Simulation summary

A H vacancy in Ba7F2H12 in P-6 was studied in the study of a defect in DD-RSH-CAM (with r²SCAN's lattice and size correction), where its deepest defect level from the nearest band edge (DD-RSH-CAM) equals 1.57 eV and its anion-vacancy donor transition level below E_C calculated with DD-RSH-CAM equals 1.57 eV.